Calculated properties

| formula | space group | functional | result |
|---|---|---|---|
| La3Pt8Ga intermetallic | R3m, No. 160 | r2SCAN | average imaginary part of the interband relative permittivity (800–2500 nm) 32 |
| La3Pt8Au | R3m | r2SCAN | d_NN(Pt–Pt) 2.71 Å; minimum lanthanum–platinum bond distance d_min 3.05 Å; minimum platinum–gold bond distance d_min 3.08 Å |
| GaOF | Fddd, No. 70 | r2SCAN | ⟨q_Bader⟩(Ga) 2.08 e; ⟨q_Bader⟩(O) -1.29 e; ⟨q_Bader⟩(F) -0.79 e |
| TiV5Mo2 intermetallic | I4/mmm, No. 139 | r2SCAN | volume-normalized absorption cross section of a small nanosphere in water (400–700 nm) 11 μm²/μm³; volume-normalized absorption cross section of a small nanosphere in water (700–1350 nm) 4.6 μm²/μm³ |
| potassium silver beryllium chloride (KAgBeCl4) | P21/m, No. 11 | r2SCAN+rVV10 shifted to the HSE06 gap | photon energy at which the direct absorption coefficient reaches 1 μm⁻¹ 5.82 eV; calculated E_onset − E_g 0.70 eV; photon energy at which the direct absorption coefficient reaches 10 μm⁻¹ 6.85 eV; direct absorption coefficient at 589 nm 0.00 per μm; ideal solar cell efficiency for a 0.5 μm thick absorber with direct absorption only 0.0 % |
| Bi3OBr7 | P3m1, No. 156 | r2SCAN+rVV10 | minimum bismuth–oxygen bond distance d_min 2.25 Å; minimum bismuth–bromine bond distance d_min 2.87 Å |
| silver mercury gallium sulfide (AgHg2GaS4) | I-42m, No. 121 | HSE06 | calculated bandgap energy 1.2 eV |
| Tutton salt K2Ni(SeO4)2·6H2O | - | r2SCAN+U | fully spin-polarised energy range at the top of the valence band 0.31 eV; opposite-spin CBM relative to the overall CBM 0.01 eV |